Calculated properties

r2SCAN+rVV10 with HSE06 band edges gives Br on Se's site in GeAsSe [Pnna] (with chemical potentials relative to the elements of 0 eV for Br and 0 eV for Se) (remark: not checked against measurements) a formation energy (charge -3, Fermi level at VBM) of 7.27 eV. r2SCAN+rVV10 gives a short-circuited W(110)/ZrO2(001)/W(110) capacitor with a polar Pca2_1 film (8 cation planes thick, bcc W strained to fit the film, abrupt single-domain model, polarization counted from cubic fluorite, with 1/2 O removed and 1/2 F added for each outermost cation at its top interface, polarized toward the top interface, planes counted from the interface that the polarization points away from) (remark: not checked against measurements) a DOS(E_F) of cation plane 1 of 0.095 per eV per cation, a DOS(E_F) of cation plane 2 of 0.0056 per eV per cation, a DOS(E_F) of cation plane 3 of 0.00027 per eV per cation, a DOS(E_F) of cation plane 4 of 2.2e-05 per eV per cation, a DOS(E_F) of cation plane 5 of 6.4e-05 per eV per cation and a DOS(E_F) of cation plane 6 of 0.00056 per eV per cation. PBEsol ΔSCF on HSE06 geometries predicts that an O atom (bonded to 1 H at 0.96 Å, 1 Zn at 2.11 Å and 2 In at 2.16 to 2.25 Å; bonded to the added H; 2.1 Å into the amorphous InGaZnO4 from the interface) at a Ga vacancy with added 3 H (charge 0; 3.0 Å into the amorphous InGaZnO4 from the interface) in a stack of amorphous SiO2 on amorphous InGaZnO4 (remark: atoms' shifts narrowly missed their lab check; one small model of the interface; includes a wider rearrangement of the stack; an unsure alignment; atoms move off their sites) has a change in the same atom's O 1s binding energy on introducing the defect of 1.65 eV, an initial-state part of the defect-induced O 1s BE shift (same atom, with vs. without the defect) of 0.88 eV and a final-state term of ΔE_B(O 1s) relative to the same atom in the defect-free model of 0.77 eV. HSE06 on r2SCAN geometries predicts that an O atom (bonded to 1 In, 1 Ga and 1 Zn; 2.82 Å from the defect) at an O vacancy holding one H (charge +1; as H on metal; the missing O was bonded to 3 Ga; nearest metals Ga at 1.8 Å, Ga at 2.0 Å, Ga at 2.5 Å, Ga at 3.4 Å and In at 3.6 Å) in amorphous In-Ga-Zn-O (In:Ga:Zn = 1:4:1) (remark: such values missed their lab check; a learned potential made the glass) has a ¹⁷O quadrupole coupling C_Q (eQV_zz/h) of 5.84 MHz. LAK on r2SCAN geometries predicts that a Zn atom (with a share of the trapped electrons; neighbours O at 1.99 and 2.04 Å; nearest metal Zn at 2.38 Å; 2.75 Å from the defect) at interstitial H (charge -1; as a hydroxyl; nearest metals Ga at 2.4 Å, Zn at 2.6 Å, Zn at 2.7 Å, Zn at 3.1 Å and Ga at 3.2 Å) in amorphous oxide of Ga and Zn in the atomic ratio 2:1 (remark: such values missed their lab check; a learned potential made the glass; metals trap two of the electrons) has a ⁶⁷Zn NMR quadrupolar coupling parameter C_Q of 38.3 MHz and an EFG asymmetry parameter η of 0.39. TASK predicts that oxygen vacancy (V_O) in the vicinity of the Al2SiO5/GaN(0001) interface (2.5 Å into a-Al2SiO5, interface 2 = N-face (000-1) GaN in contact with Al2SiO5, site bonded to 1 Al + 1 Si) (remark: one site in one model; a nearby site is lower; a lower state of another sort isn't counted; not converged with the cell's size; a lower structure may be missing; the same calculation in HSE06 missed its lab check) has an ε(+2/0) − E_VBM, GaN of 1.92 eV. DD-PBE0 gives interstitial Cl in amorphous In-Zn oxide (In:Zn = 2:1) (at a site where it rests at charge -1 as a chloride ion, with Cl bonded to Zn at 2.51 Å, In at 2.63 Å, In at 2.71 Å, Fermi level at the conduction band minimum, against ½Cl2) (remark: a learned potential made the glass; not checked against measurements; one site in one model) a formation energy of the defect in the -1 charge state of -0.69 eV. optB86b-vdW predicts that a 4-layer stack of BN in Ab Ca Ac Cb stacking (sites lettered from the bottom, anions in capitals) (remark: not checked against measurements; this method probably binds layers somewhat too strongly) has an interlayer binding energy E_b per interface of 25.30 meV/Å^2. DFT (r2SCAN) gives an O atom (bonded to 2 Ga and 1 Zn; 3.31 Å from the defect) at an O vacancy (charge +2; the missing O was bonded to 1 Ga and 2 Zn; nearest metals Zn at 2.0 Å, Ga at 2.0 Å, Zn at 2.2 Å, Ga at 3.2 Å and Zn at 3.2 Å) in amorphous Ga-Zn oxide (Ga:Zn = 1:2) (remark: such values missed their lab check; a learned potential made the glass; includes a lasting rearrangement of the glass) a ¹⁷O quadrupole coupling C_Q (eQV_zz/h) of 5.10 MHz and an EFG asymmetry parameter η of 0.39. ωB97X-D3(BJ) predicts that the abstraction reaction SiCl(CH3)3 + CH3 → SiCl(CH2)(CH3)2 + CH4 in the gas phase has an entropy of reaction at 298 K and 1 bar of 8.7 J/(mol K) and a ZPE correction to ΔH_rxn of 3.9 kJ mol⁻¹. DFT (PBEsol) gives Pb-doped Σ3 (111)[1-10] symmetric tilt grain boundary of fcc Cu (solute coverage of one atom per 0.66 nm²) (remark: the same calculation in r2SCAN missed its lab check) a min E_seg vs. substitutional solute in bulk Cu (E_seg < 0: segregation favored) of 0.02 eV. RPBE gives a single adatom of Zn at a step of type A (square microfacet) on Au(111) (remark: the same calculation in r2SCAN+rVV10 missed its lab check on metal adatoms) a ΔE_ads at the bottom of the step, from the free atom (negative for exothermic adsorption) of -1.171 eV. r2SCAN+rVV10 gives the band of the rock of CH3 bonded to Al (the higher in wavenumber of 2 such; 2 modes per cell) at the reacting site before the step O-H* + O-AlMe2* → (O)2AlMe* + CH4 (earlier: AlMe3 monomer binds at O-H and loses Me as CH4) on InGaZnO4 (amorphous, surface OH: 6.9 nm⁻²) (1.2 nm² supercell) (remark: such values missed their lab check in r2SCAN+rVV10; one small patch, and a learned potential made the glass; noisy force constants) a lowest harmonic normal-mode frequency within the band of 695 cm^-1, a ν̃_harm of the band's highest-wavenumber component of 708 cm^-1, a ν̃_harm (E ⊥ surface) of 708 cm^-1 and a harmonic IR band position for light polarized parallel to the surface of 701 cm^-1. harmonic transition-state theory on optB88-vdW//rev-vdW-DF2 gives the reaction Zn(C2H5)2* → Zn(C2H5)* + C2H5* on Ru(0001) precovered with 3.1 Me-amd per nm² (1.59 nm² cell, Me-amd: N,N'-dimethylacetamidinate) (remark: the same calculation in rev-vdW-DF2 missed its lab check on clean surfaces' barriers; may be too fast, as any rise to the separated fragments isn't counted) a log10 of the forward rate constant in s⁻¹ at 200 °C of 10.3, a log10 of the forward rate constant in s⁻¹ at 300 °C of 10.6 and a log10 of the forward rate constant in s⁻¹ at 400 °C of 10.7. PBEsol on r2SCAN geometries gives Ni in solid solution in Pd2Si [P-62m] (chemical potentials bounded by the elemental phases or spontaneous vacancy formation, competing compounds not considered) (remark: the same calculation in r2SCAN missed its lab check) a Q (V_Pd mechanism, equilibrium, Pd-rich, from the most stable site) of 3.08 eV and a Q (V_Pd mechanism, equilibrium, Si-rich, from the most stable site) of 1.89 eV. r2SCAN-D4//ωB97X-D3(BJ) gives the gas-phase protolysis RhF6 + (CH3)2NNH2 → Rh(CH3N(CH3)NH)F5 + HF (remark: the same calculation in ωB97M-V missed its lab check on transition metals' reaction enthalpies; a species has a lower, rearranged form) a molar reaction enthalpy Δ_rH at T = 298 K of -296.7 kJ mol⁻¹.